First-principles data

Hf2Zr2C2SeS in P-6m2 (P-6m2 order with 37% unlike pairs) was studied in PBEsol, where its density of electronic states g(E) within roughly 0.4 eV on either side of the Fermi level equals 0.201 states/eV per atom and its relative energy vs. the P-6m2 ordering with 32% heteroatomic pairs equals 1.049 meV per atom.
Within MGGAC, Au2SnBi in P3m1, no. 156 is found to have a density of electronic states g(E) within roughly 0.4 eV on either side of the Fermi level of 0.389 states/eV per atom.